1. a regular Si-Si bond with added OH near the interface of SiO2 on Si0.75Ge0.25(001) strained to Si, 1.6 Å into the Si0.75Ge0.25 from interface 1: HSE06 hybrid DFT (remark: one site in one model; one charge is only metastable; a lower structure may be missing; its depth differs with its charge; this method missed its lab check) transition level above valence band of Si0.75Ge0.25 (+1/0) 1.30 eV, transition level above valence band of Si0.75Ge0.25 (+1/-1) 0.92 eV
2. a regular Hf atom (as a self-trapping site) near the interface of HfO2/SiO2 on Si0.75Ge0.25(001) strained to Si, 0.7 Å into the amorphous SiO2 from interface 2, the first interface of SiO2 with HfO2, at a site bonded to 5 O: HISS (remark: one site in one model; one charge is only metastable; the same calculation in HSE06 missed its lab check) transition level above valence band of Si0.75Ge0.25 (0/-1) 1.56 eV
3. Cu on Si's site near the interface of pseudomorphic Si0.75Ge0.25 on Si(001), 2.0 Å from interface 1 into the Si, bonded to 4 Si atoms: HISS (remark: one site in one model) transition level above valence band of Si0.75Ge0.25 (0/-1) 0.37 eV, transition level above valence band of Si0.75Ge0.25 (-1/-2) 0.82 eV